1. diamond cubic Si, divacancy (V2), charge -1, spin 1/2, about Cs symmetry, nucleus: Si with 3 Si at 2.34 to 2.35 Å, with the most spin: HSE06 (remark: the ground state is unsure; may not be the lowest state of this charge; may be spin-contaminated; not the lowest state that a search found; the isotropic part lacks core polarization) weakest principal silicon-29 hyperfine coupling -308 MHz, ²⁹Si principal hyperfine coupling constant (intermediate in magnitude) -309 MHz, largest-magnitude principal value of the ²⁹Si hyperfine tensor -442 MHz
2. β-N4Si3 (P6_3/m, hexagonal), iron interstitial, charge +2, spin 2, about Ci symmetry, nucleus: Si with 4 N at 1.70 to 1.77 Å, 2.83 Å from the atom with the most spin, mean of 2 alike, the lower in isotropic coupling's size of 2 such: HSE06 (remark: the isotropic part lacks core polarization) weakest principal silicon-29 hyperfine coupling 0.81 MHz, ²⁹Si principal hyperfine coupling constant (intermediate in magnitude) 0.84 MHz, largest-magnitude principal value of the ²⁹Si hyperfine tensor -1.10 MHz
3. 4H-CSi (P6_3mc, hexagonal), cobalt substituting for silicon, 4H polytype, charge -2, spin 3/2, on the hexagonal site of Si, about C3v symmetry, nucleus: Si with 4 C at 1.83 to 1.90 Å, 3.07 Å from the atom with the most spin, mean of 3 alike: HSE06 (remark: the isotropic part lacks core polarization) weakest principal silicon-29 hyperfine coupling -1.93 MHz, ²⁹Si principal hyperfine coupling constant (intermediate in magnitude) -2.24 MHz, largest-magnitude principal value of the ²⁹Si hyperfine tensor -3.29 MHz